DFT results

Calculations on the reaction HCOOH* → HCOO* + H* on Mo(321) precovered with 7.2 Cl per nm² (1.11 nm² cell) with RPBE//rev-vdW-DF2 (remark: not checked against measurements; the layer rearranges into a higher form than its reference, and a lower one may exist) yield a reaction energy (each species adsorbed separately) of -0.90 eV.

With HSE06 hybrid DFT, we obtain for Ca-Hf co-doped wurtzite Al0.67Sc0.33N with 4.17% Ca and 4.17% Hf on the cation sites (zero stress, single Al28Sc16Hf2Ca2N48 SQS, monodomain state) (remark: the same calculation in r2SCAN+rVV10 missed its lab check) a piezoelectric constant d33 of 27.7 pm/V, a piezoelectric constant d31 of -10.1 pm/V, a piezoelectric constant d15 of -2.5 pm/V and a piezoelectric constant d33,f of a clamped film (along c) of 13.57 pm/V.

With r2SCAN meta-GGA, we obtain for an In atom (bonded to 6 O at 2.10 to 2.34 Å) in amorphous 3:2:1 indium-gallium-zinc oxide (quenched sample no. 5, free of defects) (remark: such values missed their lab check, which had only other elements; a learned potential made the glass) a quadrupole coupling C_Q of ¹¹⁵In of 207 MHz and a field-gradient asymmetry η of 0.49.

Calculations on C interstitial at the C-core 90° basal Shockley partial dislocation in silicon carbide [P63mc, No. 186] (4H polytype, Burgers vector 1/3⟨1-100⟩, line along ⟨11-20⟩, glide plane (0001), core structure: glide set, with the single-period reconstruction, one defect per 12.3 Å of line) with r2SCAN meta-GGA (remark: this method missed its lab check in Si; may include the metastable core's own relaxation) yield a binding energy to the dislocation (positive if they attract, charge 0) of 5.56 eV, a binding energy to the dislocation (positive if they attract, charge +2) of 4.76 eV, a binding energy to the dislocation (positive if they attract, charge +1) of 4.93 eV and a binding energy to the dislocation (positive if they attract, charge -1) of 5.96 eV.

Calculations on an O atom (bonded to 3 In and 1 Ga; 2.77 Å from the defect) at an O vacancy holding one H (charge -1; as H on metal; the missing O was bonded to 4 In; nearest metals In at 2.0 Å, In at 2.5 Å, In at 2.5 Å, Ga at 2.7 Å and In at 3.2 Å) in amorphous 10:1:1 indium-gallium-zinc oxide with r2SCAN meta-GGA (remark: such values missed their lab check; a learned potential made the glass; it may ionize in a larger cell; metals trap two of the electrons, and in HSE06 such forms are almost never as stable as charge +1; includes a lasting rearrangement of the glass) yield a quadrupole coupling C_Q of ¹⁷O of 4.83 MHz and a field-gradient asymmetry η of 0.64.

Calculations on a free-standing (100) film of 6 cation layers cut from polar orthorhombic (Pca21) Hf0.5Zr0.5O2 (polar axis c, Hf and Zr in alternate planes, with 1 × (O replaced by NH) on each face per 26 Å² cell) with PBEsol on r2SCAN+rVV10 geometries (remark: not checked against measurements; the bare film is only metastable) yield an energy change from the bare film (per O replaced by NH, taking up NH3 and giving off H2O, negative if favorable) of 1.004 eV.

With ωB97M-V//ωB97X-D3(BJ), we obtain for the homogeneous gas-phase protolytic reaction between RhHF5 and H2 producing RhH2F4 and HF (remark: this method missed its lab check on transition metals' reaction enthalpies; a species has a lower, rearranged form; a species is a high-lying quartet, not what would really form) a reaction enthalpy at 298 K of -91.7 kJ/mol, a Gibbs energy of reaction at 100 °C and 1 bar of -103.5 kJ/mol, a Gibbs energy of reaction at 200 °C and 1 bar of -106.9 kJ/mol, a Gibbs energy of reaction at 300 °C and 1 bar of -110.5 kJ/mol and a Gibbs energy of reaction at 400 °C and 1 bar of -114.1 kJ/mol.

With RPBE ΔSCF on r2SCAN+rVV10 geometries, we obtain for a C atom (bonded to H and C, and to 2 Ir of the surface) of intact adsorbed C2H2 on Ir(111)-(2×2)-O (θ = 1/4, fcc sites) (adsorbed at an areal density of 0.98/nm²) (remark: a bond of the surface opens) a core-level C 1s binding energy (from the Fermi level, calibrated to one measured line) of 283.46 eV.